Within r2SCAN on HSE06 geometries, Pt_Ti in tetragonal strontium titanium trioxide (charge +1, spin 1/2, about C1 symmetry, nucleus: Sr with 12 O at 2.64 to 2.86 Å, 3.38 Å from the atom with the most spin) (remark: some of the distortion may be the host's own) is found to have a CQ(⁸⁷Sr) of 8.32 MHz and a net spin within the atom's Voronoi cell of 0.001 electrons.
Within DD-PBE0 on HSE06 geometries, Sr on Hf's site next to Ta on Hf's site in monoclinic HfO2 in P21/c (charge 0, spin 1/2, about C1 symmetry, nucleus: Sr with 7 O at 2.32 to 2.47 Å, part of the defect, 2.37 Å from the atom with the most spin) (remark: the sign means little, as η is near 1) is found to have a CQ(⁸⁷Sr) of 70.0 MHz.